First-principles data

Crystal	Symmetry	Case	Theory	Remark	Result
polar orthorhombic (Pca21) Hf0.5Zr0.5O2 with Mg on 3.12% of the cation sites and compensating vacancies on 1.56% of the O sites	-	clamped to the polar phase's (111) plane at +2% biaxial strain, in its own lowest orientation, one quasi-random Zr16Hf15MgO63 cell	HSE06 on r²SCAN+rVV10 geometries	not checked against measurements	calculated band gap (counting any defect levels) 5.24 eV
reactant complex of the gas-phase reaction Hf(CH3O)(MeCp)2(CH3) + Si(OH)(NH2)3 → Hf(OSi(NH2)3)(CH3O)(MeCp)(CH3) + MeCpH	-	singlet; second reactant: a molecular model of a silanol on nitride; surface modeled: silicon nitride; MeCpH: 1-methylcyclopentadiene	ωB97M-V//ωB97X-D3(BJ)	not checked against measurements	enthalpy at 298 K relative to the separated reactants -36.5 kJ/mol
gaseous NbCl3(NHMe)	-	name: trichloro(methylamido)niobium	ωB97M-V//ωB97X-D3(BJ)	not checked against measurements	adiabatic electron affinity 1.79 eV
gas-phase dissociation PdCp(NH2)⁺ → Pd(NH2)⁺ + Cp	-	-	ωB97M-V//ωB97X-D3(BJ)	not checked against measurements	dissociation energy at 0 K 2.71 eV
gas-phase reaction Pb(OMe)4 → PbH(OMe)3 + HCHO	-	-	r²SCAN-D4//PBE0-D3(BJ)	not checked against measurements	activation enthalpy at 298 K (one step) 158.7 kJ/mol
amorphous Ta2O5 with 4.7 OH/nm²	-	reaction SiMe3(NMe2) → SiMe3* + NMe2* (SiMe3(NMe2) = (dimethylamino)trimethylsilane), 1.27 nm² cell	ωB97M-V//r²SCAN+rVV10	r2SCAN+rVV10 missed its lab check on barriers; one patch of a glass that a learned potential made; the slab has a lower form	activation barrier (from the adsorbed state) 0.94 eV; transition-state energy (relative to the separated reactants) -0.55 eV
amorphous ZrO2 on amorphous Al2O3	-	Al atom (bonded to 5 O at 1.76 to 1.90 Å; 4.4 Å from the defect's centre; 0.3 Å into the amorphous Al2O3 from the interface) at interstitial H (charge +1; 1.6 Å into the amorphous Al2O3 from the interface) in a stack	PBEsol ΔSCF on HSE06 geometries	atoms' shifts narrowly missed their lab check; one small model of the interface; the frozen core made Al's shifts 12% off in test molecules	core-level Al 2p binding-energy shift (relative to the mean line inside the amorphous Al2O3 without the defect) -0.51 eV; initial-state part of the Al 2p shift (relative to the mean line inside the amorphous Al2O3 without the defect) -0.12 eV; final-state (screening) part of the Al 2p shift (relative to the mean line inside the amorphous Al2O3 without the defect) -0.39 eV
substitution step from [TaO(OH)3(H2O)2] + HNO2 to [Ta(NO2)(OH)4(H2O)] + H2O in water	-	ligand, in any protonation state: nitrite	LC-ωPBE-D3(BJ)/SMD//B3LYP-D4 with no outer waters	not checked against measurements, and ωB97M-V/SMD's mean absolute error on binding constants is 8.1 log units	log10 of the equilibrium constant at 25 °C 5.0
amorphous 1:1:2 indium-gallium-zinc oxide	-	O atom (of a hydroxyl; neighbours Ga at 1.97 Å (which has 5 O), Zn at 2.10 Å (4 O), Zn at 2.21 Å (4 O); H at 0.971 Å; 0.97 Å from the defect) at interstitial H (charge +1; as a hydroxyl; nearest metals Ga at 2.3 Å, Zn at 2.4 Å, Zn at 2.5 Å, Zn at 2.6 Å and In at 3.1 Å)	DFT-r2SCAN	not checked against measurements; a learned potential made the glass; without the cell's charged background, about 0.2 eV higher per unit of positive charge; with the core hole its sign may differ	initial-state O 1s binding-energy shift (relative to its element's mean in the defect-free film) 1.44 eV; initial-state O 1s binding-energy shift (relative to the same atom without the defect) 2.12 eV
Ga1 N1	-	defect pair of a Ga vacancy and an O substitutional on N, in its lowest form at each charge	DFT-r2SCAN	not checked against measurements	relaxation volume (charge -2, Fermi level at the valence band top) 1.9 Å³; relaxation volume (charge -2, Fermi level at the conduction band bottom) -9.6 Å³; slope of the formation energy with tensile biaxial strain in the (001) plane (charge -2, Fermi level at the valence band top) 0 meV/%; slope of the formation energy with tensile strain under uniaxial stress along [100] (charge -2, Fermi level at the valence band top, minimum over orientations) -4 meV/%; slope of the formation energy with tensile strain under uniaxial stress along [100] (charge -2, Fermi level at the valence band top, maximum over orientations) 8 meV/%
aqueous cleavage of the Ge-O bond of Ge(GeH3)3-OGeH3 (a cluster model of germanium's native oxide) by water	-	3 further explicit waters, in pure water, direct path with no adduct	ωB97M-V/C-PCM//B3LYP-D4	this method missed its lab check	Gibbs energy barrier at 25 °C (largest rise from the reactants or any minimum reached first) 107.0 kJ/mol; log10 of the Eyring rate per bond in s⁻¹ (25 °C, in pure water) -5.9
alpha-Al2O3	R-3c	defect pair of an O interstitial and a Ge substitutional on Al, charge -3, atom: Al with 7 O at 1.83 to 2.35 Å, 1.9 Å from the defect	HSE06 ΔSCF on r²SCAN geometries	such values missed their lab check, which had only other elements	core-level Al 2p binding-energy shift (relative to the perfect crystal) -0.83 eV
formation of CH* and N* from HCN* on the Mo/N-terminated β-Mo2N(001) slab	-	-	rev-vdW-DF2	-	C-N distance in the transition state (breaking bond) 1.73 Å; magnitude of the transition state's imaginary frequency (rigid slab) 417 cm-1; net Bader charge on the adsorbate in the transition state -1.29 e; zero-point correction to the forward barrier -0.05 eV
one He atom on free-standing monolayer h-BN with a six-atom hole (one ring) whose 6 rim atoms each carry one H	-	-	HSE06-D3(BJ) on r²SCAN+rVV10 geometries	r2SCAN+rVV10 missed its lab check on the few such cases measured; partly strain, at r2SCAN+rVV10's lattice constant	energy relative to the free gas (at the transition state for passing through) 0.51 eV; barrier to pass through the sheet from its physisorption well 0.52 eV
Sc1 Si1	Cmcm	Si interstitial, in an open site, not as a dumbbell, lowest such form found	PBEsol + dilute-defect thermodynamics	not checked against measurements	effective (Arrhenius) formation energy at 300 °C (stoichiometric crystal) 2.95 eV; effective (Arrhenius) formation energy at 300 °C (0.2 at.% excess Sc) 5.06 eV; effective (Arrhenius) formation energy at 300 °C (0.2 at.% excess Si) 1.64 eV
a free-standing (100) film of 4 cation layers cut from monoclinic (P21/c) HfO2	-	bare	r²SCAN+rVV10	not checked against measurements	surface stress along the cell's 5.18 Å edge (positive if tensile) 0.72 N/m; surface stress perpendicular to the cell's 5.18 Å edge (positive if tensile) -0.34 N/m; magnitude of the shear surface stress along the cell's 5.18 Å edge 0.00 N/m
non-crystalline Ga-Zn oxide of metal composition Ga:Zn = 2:1	-	O atom (neighbours Ga at 1.82 Å (which has 3 O), Zn at 1.89 Å (4 O), Ga at 1.95 Å (5 O); 3.1 Å from the defect) at an O vacancy holding one H (charge 0; as H on metal; the missing O was bonded to 3 Ga; nearest metals Ga at 1.7 Å, Ga at 1.7 Å, Ga at 2.0 Å, Ga at 3.3 Å and Zn at 3.4 Å)	HSE06 on r²SCAN geometries	a learned potential made the glass; this form is never the stable one in HSE06	net s spin on the atom (in its PAW sphere) 0.007 electrons; net p spin on the atom (in its PAW sphere) 0.072 electrons
HCl adsorbate on the NiAl(110) slab with mixed Al–Ni termination and a pre-existing O adlayer of 8.5 atoms/nm²	-	0.94 nm² cell	r²SCAN+rVV10//rev-vdW-DF2	the same calculation in rev-vdW-DF2 missed its lab check on clean surfaces	adsorption energy (negative if bound) -0.30 eV; change in adsorption energy from the clean surface (positive if weaker) -0.06 eV
OH⁻ attack on a Sc(OH)2(H2O)-NHSc(OH)2(H2O) cluster representing ScN with Sc–N bond rupture in aqueous medium	-	3 further explicit waters, etchant at 1 mol/L, hydrolysis	PBE0-D3(BJ)/SMD//B3LYP-D4	this method missed its lab check; the change with temperature is unreliable; the metal has fewer neighbors than in many solids, so may react far more easily than its film; the metal may hold too few waters; ωB97M-V's barriers on metals are below measured ones; forms with a further bridge, which can be much lower, were left out	log10 of the Eyring rate per bond in s⁻¹ (80 °C, 1 mol/L of etchant) 7.6
gas-phase dissociative ionization e⁻ + GeMe(NMe2) → GeMe + NMe2⁺ + 2 e⁻	-	-	ωB97M-V//ωB97X-D3(BJ)	not checked against measurements; a ground state's spin is unsure; the ion is taken intact, though it has a lower isomer	thermochemical threshold energy at 0 K 12.06 eV
N(Si)2(Al) dangling-bond defect near the interfaces of Si3N4 with the polar faces of Al0.25Ga0.75N	-	1.2 Å into the amorphous Si3N4 from interface 1, the metal face, (0001), of Al0.25Ga0.75N against Si3N4, total charge 0, reaction: N-H + H′2 → N-H′ + HH′	DFT-r2SCAN	one path at one site in one model; an end point may not be fully relaxed; more than one step, with one saddle converged; not checked against measurements	energy of the transition state relative to the neutral passivated site alone and H2 in the gas 2.43 eV
underdense amorphous InGaZnO4 of density 5.53 g/cm³	-	In atom (neighbours O at 2.08, 2.13, 2.13, 2.22 and 2.39 Å; nearest metal Zn at 3.13 Å; 2.81 Å from the defect) at an O vacancy holding one H (charge 0; as H on metal; the missing O was bonded to 3 In and 1 Ga; nearest metals In at 1.9 Å, Zn at 2.1 Å, In at 2.3 Å, Ga at 3.0 Å and Ga at 3.5 Å)	DFT-r2SCAN	a learned potential made the glass; this form is never the stable one in HSE06	net s spin on the atom (in its PAW sphere) 0.010 electrons; net p spin on the atom (in its PAW sphere) 0.005 electrons; net d spin on the atom (in its PAW sphere) 0.001 electrons
monoclinic (P21/c) HfO2 with Dy on 18.8% of the cation sites and compensating vacancies on 4.69% of the O sites	-	stress-free, one quasi-random Hf26Dy6O61 cell	DFT-PBEsol	not checked against measurements; the polar phase is strongly distorted	energy relative to the polar Pca21 phase -14.9 meV per formula unit
amorphous RuO2 film on Ru(0001) bearing 3.8 OH/nm² (model of the native oxide on Ru)	-	reaction Hf(NMe2)4 → C8H23HfN4* + H* (by C-H scission; Hf(NMe2)4 = tetrakis(dimethylamido)hafnium), 1.57 nm² cell, gas at 10 Pa	transition-state theory on rev-vdW-DF2//r²SCAN+rVV10	this method missed its lab check on sticking probabilities; a structure isn't fully relaxed; includes a change of the surface's moments; includes a rearrangement of the surface; its electronic state is in doubt; one patch of a glass that a learned potential made; with estimated vibrations	log10 of the rate constant of the reaction from the adsorbed state in s⁻¹ (250 °C) 4.8